* Ca$_{2}$CuAuN (P4/mmm): SevenNet-l3i5 (machine-learned potential) (remark: without LO-TO splitting) highest zone-center phonon frequency 453 cm⁻¹